Calculated properties

compound	space group	system	theory	remark	result
decomposition of surface-bound (CH3)3CNH2 to surface-bound (CH3)3CNH and H on Mo(110) with 10.7 coadsorbed NH per nm²	-	cell cross-section 1.12 nm^2	optB88-vdW//rev-vdW-DF2	the same calculation in rev-vdW-DF2 missed its lab check on clean surfaces' barriers	reaction barrier measured from the adsorbed reactant 1.23 eV; Ea,app (from the gas-phase reactant) 0.48 eV; ΔETS relative to the clean surface (gas-phase reference for both) 1.13 eV
Ga-Zn-O in the amorphous phase (Ga:Zn at. ratio 5:1)	-	O atom (bonded to 3 Ga at 1.84 to 1.86 Å) (the lower in coupling of 2 such), defect-free, melt-quenched sample 6	HSE06 on r2SCAN geometries	such values missed their lab check; a learned potential made the glass	¹⁷O C_Q 6.28 MHz
MgO	Fm-3m	Al on Mg's site next to a vacancy of Mg, charge +1, spin 1, about C2v symmetry, nucleus: O with 5 Mg at 2.14 to 2.23 Å, with the most spin, mean of 2 alike	r2SCAN on HSE06 geometries	in a test radical the isotropic part was over 25% off the all-electron value	isotropic hyperfine parameter a for ¹⁷O -39.6 MHz; electron–nuclear dipolar coupling constant T for ¹⁷O (A∥ = A_iso + 2T) -47.5 MHz
1H-MoS2 monolayer (free-standing) with two nearest-possible S vacancies on opposite faces, plus one Se atom	-	-	transition-state theory on HSE06-D3(BJ) on r2SCAN+rVV10 geometries	not checked against measurements; bonds of the sheet break open; only between two bound sites, not for getting free; assumes that the spin changes freely; rough, by a factor of ten or more; no tunnelling	base-10 logarithm of the through-sheet barrier-crossing rate in s⁻¹ (from the landing position, 25 °C) -42.9; base-10 logarithm of the through-sheet barrier-crossing rate in s⁻¹ (from the landing position, 400 °C) -12.0
the reaction MoH2Cp2* → MoH2(Cp)* + (Cp)* on Si-terminated Mo5Si3(110)	-	-	optB88-vdW//rev-vdW-DF2	this method puts whole depositions too far uphill	ΔEr (each adsorbed species calculated separately) -1.34 eV
bare (001) surface of the monoclinic polymorph of ZrO2	-	ordered monolayer of the alcohol C8H18O (R-OH → RO* + H*, R = octyl, H* on a surface anion)	rev-vdW-DF2	not checked against measurements; the surface may rebuild to a lower form; a small difference, which magnifies errors	differential reaction energy per molecule from 2.48 to 3.73 molecules/nm² (negative = favorable) -2.5 eV
monoclinic gallium oxide	-	Sb atom occupying a Ga lattice site (Sb(Ga)), charge +1, spin 1/2, on the Ga site with 6 O at a mean 2.00 Å, about Cs symmetry, nucleus: Sb with 6 O at 2.05 to 2.17 Å, part of the defect and with the most spin	HSE06 hybrid DFT	this charge is never the stable one	f-electron spin density integrated over the atomic PAW sphere 0.001 electrons
interstitial O in amorphous In-Ga-O with an In/Ga atomic ratio of 1/2	-	-	r2SCAN meta-GGA	a learned potential made the glass; not checked against measurements, and a related check on crystals missed	σ of ε(0/-2) over sites 0.16 eV
Ni(CH2CHCH2)Cp adsorbed on Al-terminated Ni2Al3(10-11)	-	-	RPBE//rev-vdW-DF2	the same calculation in rev-vdW-DF2 missed its lab check	formation energy referenced to the Ni(allyl)Cp molecule in the gas phase -0.37 eV; ΔEf (vs. Ni(s), CH4(g), H2(g)) 10.26 eV
In-Zn-O in the amorphous phase (In:Zn at. ratio 1:3)	-	In atom (bonded to 5 O; to 6 O without the defect; 2.58 Å from the defect) at an O vacancy with one H 2.1 Å away (charge -1; as H on metal; the missing O was bonded to 2 In and 2 Zn; the metals nearest to the vacant site are Zn at 1.7 Å, In at 2.0 Å, Zn at 2.3 Å, In at 2.6 Å and Zn at 2.6 Å)	r2SCAN meta-GGA	not checked against measurements; a learned potential made the glass; it may ionize in a larger cell; metals trap two of the electrons, and in HSE06 such forms are almost never as stable as charge +1; without the cell's charged background, about 0.2 eV higher per unit of positive charge; with the core hole its sign may differ	initial-state ΔBE(In 1s) vs. the In mean in the defect-free film -0.20 eV; In 1s binding energy shift without final-state effects, relative to the same atom in the absence of the defect 0.19 eV
bare Ag(111) facet	-	reaction TiCl4 → TiCl3* + Cl* (dissociative adsorption), periodic surface cell, 1.15 nm²	transition-state theory on rev-vdW-DF2//r2SCAN+rVV10	r2SCAN+rVV10 missed its lab check on barriers; a structure isn't fully relaxed	log10 r (r in s⁻¹ per free site), from the gas phase at 1 Torr and 100 °C 1.1; log10 r (r in s⁻¹ per free site), from the gas phase at 1 Torr and 200 °C 1.2; log10 r (r in s⁻¹ per free site), from the gas phase at 1 Torr and 300 °C 1.4; log10 r (r in s⁻¹ per free site), from the gas phase at 1 Torr and 400 °C 1.5; log10 of the rate constant in s⁻¹ from the adsorbed state at 100 °C 5.9; log10 of the rate constant in s⁻¹ from the adsorbed state at 200 °C 7.2
MgZn3Se4	P-43m	interstitial Ag (Ag(i)), ordered alloy	HSE06 hybrid DFT	a lower state may be missing; this method missed its lab check	highest stable charge state 1 e; lowest stable charge state q 0.00 e
amorphous Al2O3/amorphous In3GaZn2O8 heterostructure	-	O atom (bonded to 1 N at 1.39 Å and 2 Ga at 1.92 to 2.02 Å; bonded to the added N; 1.9 Å into the amorphous In3GaZn2O8 from the interface) at an O vacancy with added NH (charge +6; 0.6 Å into the amorphous In3GaZn2O8 from the interface) in a stack	HSE06 ΔSCF	atoms' shifts narrowly missed their lab check; one small model of the interface; includes a wider rearrangement of the stack; an unsure alignment; atoms move off their sites; the passivant doesn't stay bonded at the defect	ΔEB(O 1s) referenced to the average line position inside the a-In3GaZn2O8 layer without the defect 4.47 eV
1T-hafnium disulfide	-	K atom occupying a Hf lattice site (K(Hf)), optimal growth conditions for doping, K at -2.61 eV and Hf at -5.1 eV on a chemical-potential scale where the pure elements are 0	r2SCAN+rVV10 with HSE06 band edges	a lower state may be missing; not checked against measurements	E_form at the VBM (q = -3) 6.22 eV; defect formation energy at mid-gap 3.44 eV
wurtzite aluminum nitride	-	Zr–vacancy complex (Zr(Al)–V(Al)), charge +1, spin 3/2, about Cs symmetry, nucleus: Al with 4 N at 1.85 to 1.89 Å, 3.83 Å from the atom with the most spin, mean of 2 alike	r2SCAN on HSE06 geometries	the ground state is unsure; the isotropic part lacks core polarization	²⁷Al isotropic hyperfine coupling constant -8.79 MHz; ²⁷Al anisotropic hyperfine constant b (A∥ = a + 2b) 0.42 MHz
ligand redistribution WBr5(g) + GeH4(g) → WHBr4(g) + GeH3Br(g)	-	-	transition-state theory with Eckart tunneling on ωB97M-V//ωB97X-D3(BJ)	not checked against measurements; strong spin-orbit coupling is left out	log10(k∞/k_coll) at 100 °C -13.2; log10(k∞/k_coll) at 200 °C -11.4; log10(k∞/k_coll) at 300 °C -10.2; log10(k∞/k_coll) at 400 °C -9.3
gaseous BaMe	-	name: methylbarium	G0W0@ωB97X-D3(BJ)//ωB97X-D3(BJ)	not checked against measurements	ionization energy of occupied level 1, counted from the highest, degenerate levels grouped 4.8 eV; ionization energy of occupied level 2, counted from the highest, degenerate levels grouped 7.4 eV; ionization energy of occupied level 3, counted from the highest, degenerate levels grouped 11.9 eV; ionization energy of occupied level 4, counted from the highest, degenerate levels grouped 19.7 eV
amorphous In-Zn oxide (In:Zn = 1:1)	-	O atom (of a hydroxyl; neighbours In at 2.13 Å (which has 6 O), In at 2.24 Å (6 O); H at 0.975 Å; 0.98 Å from the defect) at interstitial H (charge +1; as a hydroxyl; nearest metals In at 2.6 Å, In at 2.6 Å, In at 2.8 Å, Zn at 2.9 Å and Zn at 3.1 Å), 1 eV broadening, energy scale calibrated to ZnO's measured peak	r2SCAN with half a core hole	such values missed their lab check; a learned potential made the glass	leading-edge position of the O K-edge XAS at σ_abs = 0.25 Mb 533.04 eV; center of mass of the O K-edge XAS spectrum between 528 and 548 eV 539.56 eV; position of the 1st of 3 absorption peaks at the O K edge 534.9 eV; position of the 2nd of 3 oxygen K-edge absorption peaks 538.5 eV; O K-edge XANES peak position (peak 3 of 3) 545.8 eV
SiH3CH3/CoSi2(111) (Si-terminated) with 3.4 EtCp/nm² preadsorbed	-	cell cross-section 1.49 nm^2	RPBE//rev-vdW-DF2	the same calculation in rev-vdW-DF2 missed its lab check on clean surfaces; the layer has a lower arrangement that the search missed	energy of adsorption (negative = exothermic) 0.18 eV
monoclinic hafnium oxide	-	Zr–Cu complex (Zr(Hf)–Cu(i)), ground-state structure at each charge state q	DD-r2SCAN	not checked against measurements	ΔV_rel (q = +2, EF = EV) 6.9 Å^3; relaxation volume (charge state +2, electron reservoir at the CBM) 9.4 Å^3
bare GaAs(110)	-	surface Ga atom (bonded to 3 As, and to C of the adsorbate; 0.3 Å below the adsorbate-free surface's top heavy atom) beside intact adsorbed MgCp2, coverage 0.74 per nm²	PBEsol ΔSCF on r2SCAN+rVV10 geometries	its lab check passed, but had no case like this; partly dissociated, with a bond stretched by over 18%	binding energy offset of the gallium 2p3/2 photoemission peak from the substrate's own peak -0.05 eV
initially bare β-Si3N4(10-10), then modified (added HF: 0.8 per nm²)	-	recoil ejection of NH from the surface, COM kick to NH along the outward normal, E_recoil = 9.198 eV, 2 N-Si bonds to slab, group's N at depth 2.06 Å from topmost atom, A_cell = 1.32 nm², T = 0 K, one run	r2SCAN molecular dynamics	-	F_restoring on NH at t = 5.15 fs 6.98 eV/Å; F_restoring on NH at t = 11.48 fs 5.96 eV/Å; F_restoring on NH at t = 21.35 fs 2.21 eV/Å; F_restoring on NH at t = 34.05 fs 0.79 eV/Å; F_restoring on NH at t = 51.27 fs 0.38 eV/Å; F_restoring on NH at t = 71.26 fs 0.04 eV/Å
the transition state of the gas-phase silylation Ir(acac)(cod) + SiH2Cl2 → Ir(SiHCl2)(cod) + Hacac	-	singlet path, step 1 of 2; Hacac: acetylacetone (enol), acac: acetylacetonate, cod: 1,5-cyclooctadiene	ωB97X-D3(BJ)	-	imaginary frequency ν‡ (absolute value) 86 cm⁻¹; r(Ir–H) for the extra bond linking the two reactants 2.09 angstrom; MBO of the extra Ir–H bond between the two reactants 0.12; overall charge on the first reactant's atoms by Hirshfeld (stockholder) partitioning 0.06 e
chlorinated α-Al2O3(0001), with 5.1 terminal Cl and 5.1 bridging OH per nm²	-	N atom (in C6H18N3Zr; bonded to 2 C and Zr; one of 2 alike) of the adsorbed product of the step O-H* + Zr(NMe2)4 → O-Zr(NMe2)3* + HNMe2, coverage 0.73 per nm²	HSE06 ΔSCF on r2SCAN+rVV10 geometries	its lab check passed, but had no case like this; the product may have lower forms	N 1s BE (vs. E_vac of the adsorbate-free surface, one-point calibration to experiment) 404.94 eV